[PBE+D3(BJ)] GaAl2As3 in I-4m2, (100) facet, thickness t = 10.1 Å: calculated band gap = 0.77 eV
[DFT (PBEsol)] TiPdSi2 in Pmn21, (100) surface, 5.9 Å film: work function = 4.62 eV
[DFT (PBEsol)] Si4C3Ge in P-43m, boron atom occupying a silicon lattice site, 1 of 32 replaced (remark: doubtful): density of states within about 0.4 eV of the Fermi level = 0.162 states/eV per atom
[DFT (r2SCAN)] TiWO5 in Pmn2_1: volume = 13.2 Å³ per atom
[DFT (PBEsol)] HgLiTe in Pnma, (100) facet, thickness t = 11.8 Å (remark: doubtful: the cells may differ in a second way, such as a distortion that only some of them made, so their differences needn't come from the stated change): surface energy = 0.32 J/m²
[DFT (PBEsol)] SnSi2Ge3 in P3m1, (11-20) surface, 6.1 Å film, hydrogen-capped: surface energy relative to the bulk and H2 molecules = 0.242 J/m²
[PBE+D3(BJ)] Td-tungsten telluride: volume = 24.5 Å³ per atom
[DFT (PBEsol)] tetragonal perovskite strontium stannate: mean electron effective mass = 0.29 electron masses